Simulation summary

At the B3LYP-D4/C-PCM level, the second intermediate in the aqueous cleavage of the Si-Ge bond of SiH2(OH)-Ge(GeH3)3 (a cluster model of SiGe) by F⁻ (3 further explicit waters, etchant at 1 mol/L, associative path; at this point: with the bond broken and a new group on the center) shows a Si-Ge distance (bond to the leaving group) of 4.554 Å, a Si-F distance (new bond) of 1.631 Å and an angle between the new bond and the bond to the leaving group of 139 degrees.

At the B3LYP-D4/C-PCM level, the second transition state in the aqueous oxidation of the Si-Ge bond of Si(GeH3)3-GeH3 (a cluster model of SiGe) by HO2⁻ (3 further explicit waters, etchant at 1 mol/L, multistep oxidation; at this point: Ge-O forms, Si-Ge breaks and O-O breaks) shows a Si-Ge distance (bond to the leaving group) of 2.524 Å and a magnitude of the imaginary frequency of 517 cm-1.

According to B3LYP-D4/C-PCM, the second reaction intermediate (IM2) in the aqueous-phase Si–Ge scission of the SiGe model cluster SiH(GeH₃)F-GeH₃ by HF (3 further explicit waters, etchant at 1 mol/L, associative path; at this point: with the bond broken and a new group on the center) has a Si-Ge distance (bond to the leaving group) of 3.768 Å.

At the B3LYP-D4/C-PCM level, the third intermediate in the aqueous cleavage of the Si-Ge bond of SiF3-GeH3 (a cluster model of SiGe) by OH⁻ (3 further explicit waters, etchant at 1 mol/L, associative path; at this point: with the bond broken and a new group on the center) shows a Si-Ge distance (bond to the leaving group) of 4.326 Å, a Si-O distance (new bond) of 1.576 Å and an angle between the new bond and the bond to the leaving group of 101 degrees.

According to B3LYP-D4/C-PCM, the first intermediate in the aqueous cleavage of the Si-Ge bond of SiH2(GeH3)-GeH3 (a cluster model of SiGe) by HF with acetic acid (3 further explicit waters, etchant at 1 mol/L, its parts already together, associative path; at this point: adduct) has a Si-Ge distance (bond to the leaving group) of 2.539 Å, a Si-F distance (new bond) of 1.866 Å and an angle between the new bond and the bond to the leaving group of 177 degrees.

According to B3LYP-D4/C-PCM, transition state 1 of the SiH(SiH₃)₂-GeH₃ + HF₂⁻ reaction in water (Si–Ge scission, cluster model of SiGe) (3 further explicit waters, etchant at 1 mol/L, associative path; at this point: Si-F forms) has a Si-Ge distance (bond to the leaving group) of 2.506 Å, a magnitude of the imaginary frequency of 38 cm-1, a Si-F distance (forming bond) of 2.040 Å and an angle between the forming bond and the bond to the leaving group of 176 degrees.

According to B3LYP-D4/C-PCM, the third transition state in the aqueous oxidation of the Si-Ge bond of SiH(GeH3)(OH)-GeH3 (a cluster model of SiGe) by peracetic acid (3 further explicit waters, etchant at 1 mol/L, multistep oxidation; at this point: Si-O forms, Ge-O forms, Si-Ge breaks and O-O breaks) has a Si-Ge distance (bond to the leaving group) of 2.513 Å, a magnitude of the imaginary frequency of 493 cm-1, a Si-O distance (forming bond) of 2.850 Å and an angle between the forming bond and the bond to the leaving group of 102 degrees.

At the B3LYP-D4/C-PCM level, the second intermediate in the aqueous oxidation of the Si-Ge bond of Si(OH)3-GeH3 (a cluster model of SiGe) by peracetic acid (3 further explicit waters, etchant at 1 mol/L, multistep oxidation; at this point: adduct) shows a Si-Ge distance (bond to the leaving group) of 2.409 Å.

At the B3LYP-D4/C-PCM level, the second transition state in the aqueous oxidation of the Si-Ge bond of SiH2(OH)-GeH3 (a cluster model of SiGe) by HO2⁻ (3 further explicit waters, etchant at 1 mol/L, multistep oxidation; at this point: Ge-O forms, Si-Ge breaks, O-O breaks and H transfer) shows a Si-Ge distance (bond to the leaving group) of 2.574 Å and a magnitude of the imaginary frequency of 389 cm-1.

At the B3LYP-D4/C-PCM level, the first transition structure for hydrolytic Si–Ge bond scission aided by NH₃ in Si(GeH₃)(OH)₂-GeH₃ (a molecular model of SiGe) in aqueous medium (3 further explicit waters, etchant at 1 mol/L, associative path; at this point: Si-O forms) shows a Si-Ge distance (bond to the leaving group) of 2.406 Å, a magnitude of the imaginary frequency of 86 cm-1, a Si-O distance (forming bond) of 2.121 Å and an angle between the forming bond and the bond to the leaving group of 85 degrees.

At the B3LYP-D4/C-PCM level, the TS3 structure on the aqueous-phase pathway for Si–Ge scission of Si(GeH₃)F₂-GeH₃ (a molecular model of SiGe) by the HF₂⁻ anion (3 further explicit waters, etchant at 1 mol/L, associative path; at this point: Si-Ge breaks) shows a Si-Ge distance (bond to the leaving group) of 3.280 Å and a magnitude of the imaginary frequency of 62 cm-1.

At the B3LYP-D4/C-PCM level, the second intermediate in the aqueous cleavage of the Si-Ge bond of Si(OSiH3)3-GeH3 (a cluster model of SiGe under its native oxide) by water (3 further explicit waters, in pure water, associative path; at this point: with the bond broken and a new group on the center) shows a Si-Ge distance (bond to the leaving group) of 4.389 Å.

At the B3LYP-D4/C-PCM level, the first transition state in the aqueous oxidation of the Si-Ge bond of Si(OSiH3)2(GeH3)-GeH3 (a cluster model of SiGe under its native oxide) by H2O2 (3 further explicit waters, etchant at 1 mol/L, multistep oxidation; at this point: Si-O forms and H transfer) shows a Si-Ge distance (bond to the leaving group) of 2.405 Å, a magnitude of the imaginary frequency of 411 cm-1, a Si-O distance (forming bond) of 2.003 Å and an angle between the forming bond and the bond to the leaving group of 84 degrees.

At the B3LYP-D4/C-PCM level, the second transition state in the aqueous oxidation of the Si-Ge bond of SiH2(OH)-GeH3 (a cluster model of SiGe) by peracetic acid (3 further explicit waters, etchant at 1 mol/L, multistep oxidation; at this point: 2 H transfers) shows a Si-Ge distance (bond to the leaving group) of 2.412 Å and a magnitude of the imaginary frequency of 365 cm-1.

At the B3LYP-D4/C-PCM level, the third transition state in the aqueous cleavage of the Si-Ge bond of SiH2(GeH3)-GeH3 (a cluster model of SiGe) by HO2⁻ (keeping its O-O bond) (3 further explicit waters, etchant at 1 mol/L, associative path; at this point: H transfer) shows a Si-Ge distance (bond to the leaving group) of 4.586 Å and a magnitude of the imaginary frequency of 1296 cm-1.

According to B3LYP-D4/C-PCM, the intermediate in the aqueous oxidation of the Si-Ge bond of Si(OH)3-GeH3 (a cluster model of SiGe) by HO2⁻ (3 further explicit waters, etchant at 1 mol/L, multistep oxidation; at this point: adduct) has a Si-Ge distance (bond to the leaving group) of 2.426 Å.